As4 Mn1 Rh3 Sr2 (P-4m2, No. 115) by r²SCAN -> logarithmic derivative of the magnetic moment with respect to volume 0.42, bulk modulus 100 GPa
Na3Li2TcO6 (C2/m) by r²SCAN -> Tc 4d orbital occupancy per atom 4.2, occupied Tc 4d band center relative to the valence band maximum -4.62 eV, O 2p orbital occupancy per atom 5.0, occupied O 2p band center relative to the valence band maximum -1.74 eV
Cd2 Sm1 (P6/mmm, No. 191) by r²SCAN -> bulk modulus B 57 GPa
O12 Pt1 Sr4 Zr3 (P-1, No. 2) by HSE -> calculated E_gap 3.41 eV